Simulation summary

| Formula | Symmetry | Functional | Remark | Result |
|---|---|---|---|---|
| Fe$_2$CoNi | Pmmm, no. 47 | PBEsol | doubtful | lattice constant b 3.462 Å |
| SrNiSn | C2/m, no. 12 | r²SCAN | - | lattice constant b 4.402 Å; lattice constant c 5.686 Å; mean distance from Sr to its nearest neighbour 2.906 Å |